DFT results

Within derived from a search for surface states (r2SCAN), BaCd2O3 (Pmmn) is found to have a bulk bandgap retention at the surface with a semilocal functional of 100 %.